Computed values

A (001) slab of trirutile lithium hexafluorotitanate (film thickness 8.9 Å) was studied in LDA, where its surface energy γ equals 0.5 J/m^2.